Simulation summary

We ran HSE06 ΔSCF on a Si atom (bonded to 2 O at 1.65 to 1.68 Å, 1 C at 1.88 Å and 1 Si at 2.37 Å; 1.5 Å from the defect's centre; 0.7 Å into the amorphous SiO2 from the interface) at an O vacancy (charge -2; 2.0 Å into the amorphous SiO2 from the interface) in a stack of SiO2 on 4H-SiC(11-20) (remark: atoms' shifts narrowly missed their lab check; one small model of the interface; its carriers may lie in a trap of the stack's own; the defect has rebonded away from its first site; the frozen core made Si's shifts 12% too large in test molecules; includes this model's interface dipole) and found that its Si 2p core-level shift relative to the mean binding energy inside defect-free 4H-SiC is -0.13 eV.
We ran PBEsol ΔSCF on HSE06 geometries on a Si atom (bonded to 1 O at 1.66 Å and 3 Si at 2.32 to 2.35 Å; 4.9 Å from the defect's centre; 1.1 Å into the Si from the interface) at interstitial H (charge -1; 0.3 Å into the Si from the interface) in a stack of SiO2/Si(110) (remark: atoms' shifts narrowly missed their lab check; one small model of the interface; the frozen core made Si's shifts 12% too large in test molecules) and found that its silicon 2p core-electron binding energy relative to its average inside the Si with the defect absent is 0.38 eV, its Si 2p core-level shift in the initial-state approximation, relative to the average for atoms inside the silicon in the absence of the defect is 0.00 eV and its screening contribution to the Si 2p binding-energy shift with respect to the average inside the silicon without the defect is 0.38 eV.
When a Si atom (bonded to 1 O at 1.79 Å and 4 N at 1.79 to 2.00 Å; bonded to the added O; 3.2 Å into the amorphous Si3N4 from the interface) at interstitial O (charge -2; 2.6 Å into the amorphous Si3N4 from the interface) in a stack of SiO2/Si3N4 interface is calculated with PBEsol ΔSCF on HSE06 geometries (remark: atoms' shifts narrowly missed their lab check; one small model of the interface; the frozen core made Si's shifts 12% too large in test molecules), the Si 2p core-level shift with respect to the mean binding energy in the interior of a-Si3N4 without the defect is -0.60 eV, the Si 2p ΔBE (initial-state part, ref. mean BE inside a-Si3N4 without the defect) is -0.56 eV and the final-state contribution to the Si 2p core-level shift relative to the mean line inside defect-free amorphous Si3N4 is -0.04 eV.